DFT (r2SCAN) predicts that wolframite-type indium vanadate(001) (9.8 Å thick film) has a calculated band gap of 2.06 eV.